DFT results

Task: estimate the result of a collision-limit estimate on PBE0-D3(BJ) for the gas-phase reaction [Ga(SiH3)3]2 → 2 Ga(SiH3)3 (remark: not checked against measurements).
Answer: common logarithm of an upper bound on the high-pressure-limit rate constant in s⁻¹ at 200 °C 7.5, common logarithm of an upper bound on the high-pressure-limit rate constant in s⁻¹ at 300 °C 9.6 and common logarithm of an upper bound on the high-pressure-limit rate constant in s⁻¹ at 400 °C 11.0